Within HSE06+D3(BJ)-ATM, Ga2PSb in Pmc21, no. 26 is found to have a theoretical bandgap of 0.80 eV.